Simulation summary

r²SCAN-D4//ωB97X-D3(BJ) predicts that the gas-phase dissociative electron attachment e⁻ + SiCl(NHMe) → SiCl⁻ + NHMe (remark: not checked against measurements) has a thermochemical reaction threshold ΔE(0 K) of 2.70 eV.
ωB97M-V//ωB97X-D3(BJ) gives the gas-phase dissociative ionization e⁻ + TaCl5(NCMe) → TaCl4(NCMe)⁺ + Cl + 2 e⁻ (NCMe: acetonitrile) (remark: not checked against measurements) a thermochemical reaction threshold ΔE(0 K) of 10.04 eV.
PBE0-D3(BJ)//ωB97X-D3(BJ) gives the gas-phase dissociative ionization e⁻ + AsH2(NHtBu) → AsH2⁺ + NHtBu + 2 e⁻ (remark: not checked against measurements) a thermochemical reaction threshold ΔE(0 K) of 11.93 eV.
r²SCAN-D4//ωB97X-D3(BJ) gives the gas-phase EI fragmentation CuCl(CO) + e⁻ → [Cu(CO)]⁺ + Cl + 2e⁻ (remark: not checked against measurements) a thermochemical reaction threshold ΔE(0 K) of 12.15 eV.
r²SCAN-D4//ωB97X-D3(BJ) predicts that the gas-phase electron-impact dissociative ionization e + SiCl3(OAc) → SiCl3⁺ + OAc + 2e (remark: not checked against measurements) has a thermochemical reaction threshold ΔE(0 K) of 12.45 eV.
PBE0-D3(BJ)//ωB97X-D3(BJ) predicts that the gas-phase dissociative electron attachment e⁻ + VCl3(SMe) → VCl3 + SMe⁻ (remark: not checked against measurements) has a thermochemical reaction threshold ΔE(0 K) of 0.54 eV.
B2GP-PLYP-D3(BJ)//ωB97X-D3(BJ) gives the gas-phase dissociative electron attachment e⁻ + GaCl(NEtMe) → GaCl + NEtMe⁻ (remark: not checked against measurements) a thermochemical reaction threshold ΔE(0 K) of 0.34 eV.
PBE0-D3(BJ)//ωB97X-D3(BJ) gives the fragmentation of an isolated Ga(OAc)2 molecule into Ga(OAc)⁻ and OAc upon electron attachment (remark: not checked against measurements) a thermochemical reaction threshold ΔE(0 K) of 2.12 eV.
ωB97M-V//ωB97X-D3(BJ) gives the gas-phase ion-pair formation e⁻ + Mo(dmae)2 → Mo(dmae)⁺ + dmae⁻ + e⁻ (dmae: 2-dimethylaminoethoxo) (remark: not checked against measurements; a ground state's spin is unsure) a thermochemical reaction threshold ΔE(0 K) of 8.70 eV.
B2GP-PLYP-D3(BJ)//ωB97X-D3(BJ) gives the dissociative attachment process e + MoHCl → H + MoCl⁻ in the gas phase (remark: not checked against measurements; a ground state's spin is unsure) a thermochemical reaction threshold ΔE(0 K) of 1.32 eV.
PBE0-D3(BJ)//ωB97X-D3(BJ) predicts that the H⁻ + Ru(O)H⁺ ion-pair channel of gas-phase Ru(O)H2 under electron impact (remark: not checked against measurements; a ground state's spin is unsure) has a thermochemical reaction threshold ΔE(0 K) of 11.25 eV.
r²SCAN-D4//ωB97X-D3(BJ) gives the gas-phase EI fragmentation YOF + e⁻ → [YO]⁺ + F + 2e⁻ (remark: not checked against measurements) a thermochemical reaction threshold ΔE(0 K) of 12.03 eV.